Simulation summary

Crystal; Symmetry; Case; Theory; Remark; Result
ordered Ga₀.₆Al₀.₄P₀.₈Sb₀.₂(1 0 0); Imm2, orthorhombic; 7.9 Å thick film; BLYP; doubtful: it includes the strain energy of another functional's geometry; surface energy 0.54 J/m²
Ba₂ScAsO₆; Fm3̄m, cubic; sulfur incorporated on the oxygen sublattice (S_{O}), 1 out of 24; DD-r²SCANH; -; "computed largest spacing between adjacent energy levels near the Fermi level 4.399 eV; computed HOMO-LUMO energy gap ΔEHL 4.399 eV"
TaMoCuAl₈; Cm, monoclinic; neutral aluminum vacancy (V_{Al}) (next to 8 Al, 2 Mo and 2 Ta), periodic cell with 33 atoms; DFT (r2SCAN); doubtful: the average over energy may be far from the value at the Fermi level itself, and can even change the other way; near-Fermi-level density of states (DOS, window half-width ≈ 0.4 eV) 0.296 states/eV per atom
Hf₃CrCo₈; R3m, rhombohedral; neutral hafnium vacancy (V_{Hf}) (next to 12 Co, 3 Cr and 1 Hf), 36-atom host supercell, chemical potentials taken from the elemental phases; MACE-MPA-0 (machine-learned potential); -; E_f 3.60 eV
Na₂MnSnSe₄; I4̄, tetragonal; -; PBEsol+U; -; highest spin magnetic moment among all atomic sites 4.459 Bohr magnetons
TiNb3C2As2; P3m1; Zr substituting for Ti, 1 in 4; DFT (PBEsol); -; near-Fermi-level density of states (DOS, window half-width ≈ 0.4 eV) 0.310 states/eV per atom
Cs2HfF4Cl2; C2/m; neutral F vacancy, 36-atom cell; DFT (PBEsol); doubtful: differences from other cells or methods may come from unequal k-meshes, smearings or other settings; highest spin magnetic moment among all atomic sites 0.188 Bohr magnetons
BeZnTe₂; -; film, in (010) orientation,, ~8 Å thick ({11-20} of the parent hexagonal lattice); DFT (PBEsol); -; conduction band minimum below the vacuum level 3.23 eV
Ca₂LaCu₄Ga₂; C2/m, monoclinic; -; DFT (r2SCAN); -; volume per atom 20.1 Å^3/atom
PtGeTe(0 1 0); Pca2₁, orthorhombic; 12.6 Å thick film; TPSS; -; computed energy gap 0.00 eV
Pt₃NiAl₅(112̄0); P3m1, trigonal; 4.1 Å thick film; DFT (PBEsol); -; work function 4.67 eV
SnPbTi2O6; I4mm; -; mBJ; doubtful; electron effective mass m* 1.36 m_e
NbAsO₅; P4/n, tetragonal; zirconium incorporated on the niobium sublattice (Zr_{Nb}), 1 out of 4; r²SCAN+rVV10; -; "total spin magnetic moment of the cell 1 Bohr magnetons; highest spin magnetic moment among all atomic sites 0.611 Bohr magnetons"
PtNiSi; P4/nmm, tetragonal; indium incorporated on the silicon sublattice (In_{Si}), 1 out of 8; DFT (r2SCAN); -; substitutional energy 1.58 eV
NaF3; R-3m; -; DFT (PBEsol); -; "softest optical mode frequency at q = 0 (negative if unstable) 128.7 cm⁻¹; average high-frequency dielectric constant 2.414; directionally averaged long-wavelength refractive index 1.554; birefringence (ne − no) 0.715"
HfZr₂NbN₄(1 1 0); P4/mmm, tetragonal; 11.2 Å thick film; DFT (PBEsol); -; computed energy gap 0.00 eV
SrPd₄Ag; F4̄3m, cubic; calcium incorporated on the strontium sublattice (Ca_{Sr}), 1 out of 4; hybrid DFT (HSE06); -; substitutional energy -0.26 eV
Pt₂S₃; C2/m, monoclinic; phosphorus incorporated on the sulfur sublattice (P_{S}) (site 3 of 3), 1 out of 18; GAM; doubtful: it includes the strain energy of another functional's geometry; substitutional energy -0.10 eV
YZnSn₂; -; film, in (100) orientation,, t ≈ 9 Å, outermost Sn atoms replaced with In; HISS; -; near-Fermi-level density of states (DOS, window half-width ≈ 0.2 eV) 0.394 states/eV per atom
La₈Ge₅Te; I4̄, tetragonal; lead incorporated on the germanium sublattice (Pb_{Ge}) (site 1 of 2), 1 out of 10; MACE-MPA-0 (machine-learned potential); -; substitutional energy 0.66 eV
LiAuS2; C2/m; (100) surface, 13.4 Å film; HSEsol; -; conduction band minimum below the vacuum level 5.36 eV
Al; I4/mmm; Cd substituting for Al, 1 in 36; DFT-LDA; -; near-Fermi-level density of states (DOS, window half-width ≈ 0.4 eV) 0.412 states/eV per atom
W₉Mo₂Si₁₆; P1, triclinic; near configuration; DFT (PBEsol); doubtful; pair interaction energy (negative = attractive) -1.603 eV
low-temperature orthorhombic NaCN(0 0 1); Pmmn, orthorhombic; 14.6 Å thick film; DFT-LDA; -; conduction band minimum below the vacuum level 3.04 eV
Ba₂SrSeO₆(1 1 0); Fm3̄m, cubic; 11.8 Å thick film; DFT (r2SCAN); -; surface energy 1.19 J/m²
SrAgCu₂Sb₂; P3̄m1, trigonal; -; SOGGA; -; computed energy gap 0.00 eV
In₆AlSb₇; I4̄m2, tetragonal; neutral indium vacancy (V_{In}) (site 2 of 3), 28-atom host supercell, chemical potentials taken from the elemental phases; hybrid DFT (HSE06); doubtful: it includes the strain energy of another functional's geometry; E_f 3.32 eV
HfCuSi2; P4/nmm; (100) surface, 5.5 Å film; r²SCAN-L; -; work function 4.34 eV
InSeF; C2/m, monoclinic; 2D form, thickness 1 layer; r²SCAN+D3(BJ); -; conduction band minimum below the vacuum level 4.09 eV
NpSeO₅; P2₁/m, monoclinic; 2D form, thickness 1 layer; HISS; -; conduction band minimum below the vacuum level 4.22 eV
V₂CoGa; P4/mmm, tetragonal; ruthenium incorporated on the cobalt sublattice (Ru_{Co}), 1 out of 8; r²SCAN+rVV10; -; "near-Fermi-level density of states (DOS, window half-width ≈ 0.4 eV) 0.755 states/eV per atom; spin polarisation in the vicinity of the Fermi level 11.62 %; total spin magnetic moment of the cell 12.26 Bohr magnetons; highest spin magnetic moment among all atomic sites 1.609 Bohr magnetons"
Y3Pt12Ga; P4/mmm; neutral Pt vacancy (site 4 of 5), 32-atom cell, from the pure elements; DFT (r2SCAN); -; E_f 1.39 eV